According to WC, SrRh2SiGe (P4/nmm) (remark: doubtful: it includes the strain energy of another functional's geometry) has a ΔE (vs. Cm phase) of 61.90 meV atom⁻¹. At the MACE-MPA-0 (machine-learned potential) level, ordered KTa₀.₅Nb₀.₅O₃ (P4/mmm, tetragonal) shows a ΔE (vs. Cm phase) of 4.25 meV atom⁻¹. According to DFT (LDA), CuZr (Cmcm) (remark: doubtful: it includes the strain energy of another functional's geometry) has a ΔE (vs. Cm phase) of 6.43 meV atom⁻¹.